{"compound": "Ta12Y4O35S", "space_group": "P1, No. 1", "method": "r2SCANh", "calculated band gap E_g [eV]": 3.25}